1. free-standing (011) slab of monoclinic (P21/c) Hf₀.₅Zr₀.₅O₂ with 8 cation layers, interleaved Hf and Zr planes, top and bottom surfaces each with 1 HCl adsorbed per 38 Å² cell: r2SCAN+rVV10 (remark: not checked against measurements; sensitive to the arrangement of H) CN_eff (cation layer 7 from the higher-E_vac side) 6.7, CN_eff (cation layer 8 from the higher-E_vac side) 5.9